Simulation summary

At the DFT (r2SCAN) level, PrRu4As12 [Im-3] shows an enthalpy of formation of -0.53 eV atom⁻¹. According to r2SCAN+rVV10, La3Sb2P(10-12) [P-3m1, trigonal] has a work function Φ of 3.83 eV. At the DFT (r2SCAN) level, MgTiN2(10-10) [P6_3/mmc, hexagonal] shows a surface energy of 2.41 J/m². According to DFT (r2SCAN), CsNaTe [P4/nmm] has a shear elastic modulus of 8 GPa and a Young's modulus of elasticity of 20 GPa. At the DFT (r2SCAN) level, Sr8BeMn3Ge8O4S24 [I-4] shows a bulk modulus B_0 of 47 GPa. At the G0W0 with the Bethe-Salpeter equation (from r2SCAN) level, CdGe2O5 [P-1] (remark: estimated for the indirect exciton, with the direct one at 4.10 eV) shows a computed optical gap E_opt from G_0W_0 plus the Bethe-Salpeter equation of 3.92 eV. According to DFT (r2SCAN), Lu15Bi16ZrO48 [R3, rhombohedral] has a magnetic moment of 0.00 μB per atom. At the r2SCAN+DMFT at 600 K with a fixed double counting level, full-Heusler Fe2VSi (double counting: fixed, kelvin: 600) shows a percentage of magnetic-ion-derived states at the poorer edge of the DMFT gap E_g, reported as 0 if E_g is zero or set by a wide band of 0.00 %. At the vdW-DF-cx level, Sr2Bi2Te5 [P-3m1, trigonal] shows a density of 6.47 g/cm3 and an energy above the convex hull of competing phases of 34 meV/atom. According to r2SCAN+rVV10, CuZn2AlSe4 [I-42m, tetragonal] has an enthalpy of formation of -0.78 eV atom⁻¹. At the DFT (r2SCAN) level, Bi11SbF36(001) [C2, monoclinic] shows a surface energy of 0.37 J/m². According to DFT (r2SCAN), Ti4V7WO28 [R3, rhombohedral] has a density of 3.09 g/cm3, an energy above the convex hull of competing phases of 23 meV/atom, a cohesive energy of 6.19 eV atom⁻¹ and a DOS at E_F of 0.20 per eV per atom. At the r2SCAN+rVV10 level, CuCdAlTe3(001) [C222_1, orthorhombic] shows a surface energy of 0.53 J/m². According to DFT (PBEsol), ZrTaSi [Pnma, orthorhombic] has an enthalpy of formation of -0.78 eV atom⁻¹. At the DFT (r2SCAN) level, BaO3 [Aea2, orthorhombic] shows a V/N of 16.8 Å³/atom. According to band alignment (HSE06, as a correction to r2SCAN+rVV10), CsNdCdTe3(010) [Cmcm, orthorhombic] has a HER driving force of conduction-band electrons at pH 7 from HSE06 of 2.78 eV, an E(O₂/H₂O) − E_V (HSE06, pH 7) of -2.02 eV and a minimum HSE06 band-edge margin of the lowest-energy surface for straddling the water redox potentials at neutral pH of -2.02 eV.